Computed values

| Formula | Symmetry | System | Functional | Result | lab value |
|---|---|---|---|---|---|
| orthorhombic OsB₂ | - | at a pressure of 4 GPa | r2SCAN | longest distance from B to its first shell of neighbours 1.897 Å; change in volume -1.195 % | - |
| Sc₃CoC₄ | Immm, orthorhombic | ε_[100] = -3%, uniaxial | r2SCAN | calculated band gap 0.0 eV | unstrained Sc3CoC4 (Immm): band gap 0 eV (a metal, no gap) |